Simulation summary

At the r2SCAN+rVV10 level, a shorted capacitor of wurtzite Al0.67Sc0.33N (0001) between Pt(111) electrodes (8 cation planes thick, ordered alloy with zigzag chains of the rarer cation, fcc Pt strained to fit the film, abrupt single-domain model, with Al in place of the metal of the electrode's first plane at its top interface) (remark: not checked against measurements; an electrode reconstructed; such voltages were far off in lab checks, mostly with the wrong sign) shows a built-in voltage (top electron barrier minus bottom, at zero displacement field) of -0.21 V.
At the RPBE on r2SCAN+rVV10 geometries level, a short-circuited Mo(110)/ZrO2(001)/Mo(110) capacitor with a polar Pca2_1 film (8 cation planes thick, bcc Mo strained to fit the film, abrupt single-domain model, polarization counted from cubic fluorite, with 1/2 O added and 1/2 H added for each outermost cation at its top interface) (remark: not checked against measurements; such voltages were far off in lab checks, mostly with the wrong sign) shows a built-in voltage (top electron barrier minus bottom, at zero displacement field) of -0.10 V.
At the TASK on r2SCAN+rVV10 geometries level, a short-circuited W(110)/Hf0.5Zr0.5O2(001)/W(110) capacitor with a polar Pca2_1 film (8 cation planes thick, ordered alloy, bcc W strained to fit the film, abrupt single-domain model, polarization counted from cubic fluorite, with Mo in place of all the outermost cations and 1 O added for each outermost cation at its top interface) (remark: not checked against measurements; sensitive to spin; such voltages were far off in lab checks, mostly with the wrong sign) shows a built-in voltage (top electron barrier minus bottom, at zero displacement field) of 0.47 V.
According to LDA on r2SCAN+rVV10 geometries, a polar Pca2_1 Hf0.5Zr0.5O2(001) slab between the N faces of two TiN(111) electrodes shorted together (8 cation planes thick, ordered alloy, rock-salt TiN strained to fit the film, abrupt single-domain model, polarization counted from cubic fluorite, with 1/2 O removed for each outermost cation at its top interface) (remark: not checked against measurements; an electrode reconstructed; such voltages were far off in lab checks, mostly with the wrong sign) has a built-in voltage (top electron barrier minus bottom, at zero displacement field) of -0.65 V.
According to TASK on r2SCAN+rVV10 geometries, ferroelectric orthorhombic (Pca2_1) Hf0.5Zr0.5O2(111) sandwiched between short-circuited Pt(111) electrodes (6 cation planes thick, ordered alloy, fcc Pt strained to fit the film, abrupt single-domain model, polarization counted from cubic fluorite, with 1 O added for each outermost cation at its top interface) (remark: not checked against measurements; an electrode reconstructed; such voltages were far off in lab checks, mostly with the wrong sign) has a built-in voltage (top electron barrier minus bottom, at zero displacement field) of 0.79 V.
At the PBEsol on r2SCAN+rVV10 geometries level, a shorted parallel-plate capacitor made of (0001)-oriented WZ AlN and (111)-oriented, titanium-terminated TiN electrodes (8 cation planes thick, rock-salt TiN strained to fit the film, abrupt single-domain model, with 1/3 N removed for each outermost cation at its top interface) (remark: not checked against measurements; sensitive to spin; such voltages were far off in lab checks, mostly with the wrong sign) shows a built-in voltage (top electron barrier minus bottom, at zero displacement field) of -0.75 V.
According to PBEsol on r2SCAN+rVV10 geometries, a polar Pca2_1 Hf0.5Zr0.5O2(001) slab between the O faces of two IrO2(100) electrodes shorted together (8 cation planes thick, ordered alloy, rutile IrO2 strained to fit the film, abrupt single-domain model, polarization counted from cubic fluorite, with 1/2 O removed and 1/2 F added for each outermost cation at its top interface) (remark: not checked against measurements; an electrode reconstructed; such voltages were far off in lab checks, mostly with the wrong sign) has a built-in voltage (top electron barrier minus bottom, at zero displacement field) of -0.39 V.
According to r2SCAN+rVV10, a shorted capacitor of wurtzite Al0.67Sc0.33N (0001) between Mo(110) electrodes (8 cation planes thick, ordered alloy with zigzag chains of the rarer cation, bcc Mo strained to fit the film, single domain, with Ti in place of the metal of the electrode's first plane at its top interface) (remark: not checked against measurements; an interface reacted; such voltages were far off in lab checks, mostly with the wrong sign) has a built-in voltage (top electron barrier minus bottom, at zero displacement field) of -0.58 V.
At the PBEsol on r2SCAN+rVV10 geometries level, a shorted capacitor of polar (Pca21) HfO2 (001) between Ti-ended TiN(111) electrodes (8 cation planes thick, rock-salt TiN strained to fit the film, abrupt single-domain model, polarization counted from cubic fluorite, with 1/2 O removed and 1/2 N added for each outermost cation at its top interface) (remark: not checked against measurements; a band edge is near the Fermi level in r2SCAN+rVV10, so carriers may spill into the film; electrons in the film probably pin an interface's barrier; such voltages were far off in lab checks, mostly with the wrong sign) shows a built-in voltage (top electron barrier minus bottom, at zero displacement field) of -0.19 V.
At the LDA on r2SCAN+rVV10 geometries level, a shorted capacitor of polar (Pca21) ZrO2 (001) between Ti-ended TiN(111) electrodes (8 cation planes thick, rock-salt TiN strained to fit the film, abrupt single-domain model, polarization counted from cubic fluorite, with 1 O added for each outermost cation at its top interface) (remark: not checked against measurements; such voltages were far off in lab checks, mostly with the wrong sign) shows a built-in voltage (top electron barrier minus bottom, at zero displacement field) of 0.45 V.
At the LDA on r2SCAN+rVV10 geometries level, a short-circuited Mo(110)/Hf0.5Zr0.5O2(001)/Mo(110) capacitor with a polar Pca2_1 film (film 8 cation planes thick, ordered alloying, bcc Mo at the film's in-plane lattice constant, sharp monodomain, cubic fluorite reference for P, W monolayer substituting the top electrode's film-side first plane) (remark: not checked against measurements; such voltages were far off in lab checks, mostly with the wrong sign) shows a built-in voltage (top electron barrier minus bottom, at zero displacement field) of 0.16 V.
At the LDA on r2SCAN+rVV10 geometries level, a (001)-oriented polar orthorhombic Hf0.5Zr0.5O2 film (space group Pca2_1) between two short-circuited RuAl(110) electrodes (8 cation planes thick, ordered alloy, CsCl-type RuAl strained to fit the film, abrupt single-domain model, polarization counted from cubic fluorite, with 1/2 O removed and 1/2 N added for each outermost cation at its top interface) (remark: not checked against measurements; such voltages were far off in lab checks, mostly with the wrong sign) shows a built-in voltage (top electron barrier minus bottom, at zero displacement field) of 0.01 V.
According to r2SCAN+rVV10, a short-circuited Ru(0001)/HfO2(111)/Ru(0001) capacitor with a polar Pca2_1 film (6 cation planes thick, hcp Ru strained to fit the film, abrupt single-domain model, polarization counted from cubic fluorite, with 1/2 O removed for each outermost cation at its top interface) (remark: not checked against measurements; such voltages were far off in lab checks, mostly with the wrong sign) has a built-in voltage (top electron barrier minus bottom, at zero displacement field) of -0.26 V.
At the LDA on r2SCAN+rVV10 geometries level, a shorted capacitor of wurtzite Al0.67Sc0.33N (0001) between W(110) electrodes (8 cation planes thick, ordered alloy with zigzag chains of the rarer cation, bcc W strained to fit the film, abrupt single-domain model, with 1 N added for each outermost cation at its top interface) (remark: not checked against measurements; an electrode reconstructed; such voltages were far off in lab checks, mostly with the wrong sign) shows a built-in voltage (top electron barrier minus bottom, at zero displacement field) of 0.91 V.
According to TASK on r2SCAN+rVV10 geometries, a metal-ferroelectric-metal stack of (001)-oriented Pca2_1 Hf0.5Zr0.5O2 and Si-terminated CoSi2(001) at zero bias (8 cation planes thick, ordered alloy, fluorite-type CoSi2 strained to fit the film, abrupt single-domain model, polarization counted from cubic fluorite, with 1/2 O removed and 1/2 N added for each outermost cation at its top interface) (remark: not checked against measurements; the electrode is strained by up to 5.1%; such voltages were far off in lab checks, mostly with the wrong sign) has a built-in voltage (top electron barrier minus bottom, at zero displacement field) of 0.24 V.
At the RPBE on r2SCAN+rVV10 geometries level, a short-circuited Ru(0001)/ZrO2(111)/Ru(0001) capacitor with a polar Pca2_1 film (6 cation planes thick, hcp Ru strained to fit the film, abrupt single-domain model, polarization counted from cubic fluorite, with 1/2 F added for each outermost cation at its top interface) (remark: not checked against measurements; rough, as the potential in the film isn't linear; such voltages were far off in lab checks, mostly with the wrong sign) shows a built-in voltage (top electron barrier minus bottom, at zero displacement field) of -0.03 V.